DFT results

Calculations on an O atom (bonded to 3 In and 1 Zn; 3.37 Å from the defect) at an O vacancy holding one H (charge +1; as H on metal; the missing O was bonded to 2 In and 2 Zn; nearest metals Zn at 1.8 Å, Zn at 2.0 Å, In at 2.1 Å, In at 3.0 Å and In at 3.7 Å) in a-In-Zn-O (cation ratio In:Zn = 2:1) with LAK on r²SCAN geometries (remark: such values missed their lab check; a learned potential made the glass; includes a lasting rearrangement of the glass; the sign means little, as η is near 1) yield a ¹⁷O quadrupolar coupling constant C_Q of 1.76 MHz. With transition-state theory on r²SCAN+rVV10, we obtain for a single Mo adatom at a type-A step edge (square microfacet) of Au(111) (remark: this method missed its lab check on barriers; the adatom is metastable, as it's lower once it enters or rearranges the surface; the prefactor is assumed, and may be tenfold off; only a scale, as the barrier is under 3 kT) an exchange rate per path for step descent at 25 °C of 4.7e+11 s⁻¹, an exchange rate per path for step descent at 100 °C of 5.8e+11 s⁻¹, an exchange rate per path for step descent at 250 °C of 7.3e+11 s⁻¹ and an exchange rate per path for step descent at 400 °C of 8.4e+11 s⁻¹. Calculations on the aqueous Si-Si cleavage reaction between HF and the SiF3-SiH(SiH3)2 cluster model of silicon (plus 3 explicit H2O, etchant conc. 1 M, proceeding associatively) with PBE0-D3(BJ)/SMD//B3LYP-D4 (remark: this method missed its lab check; B3LYP-D4 and ωB97M-V disagree, so the saddle may be misplaced; a lower path may exist) yield an overall free-energy barrier ΔG‡ (25 °C, largest climb from the reactants or any earlier minimum) of 87.5 kJ/mol and a base-10 logarithm of the per-bond Eyring rate in s⁻¹ at 25 °C and an etchant concentration of 1 mol L⁻¹ of -2.5. Calculations on Os diffusion via vacancies in cubic IrAl (space group Pm-3m) (starting from Os_Al + V_Al, lowest-energy pair with Os moved to the Ir site) with RPBE on r²SCAN geometries (remark: not checked against measurements; an upper bound; activation energies built on it missed their lab check) yield an activation energy for migration in three dimensions of 2.02 eV and an E_saddle,max (solute hops) − E_min (solute–vacancy pair) of 1.80 eV.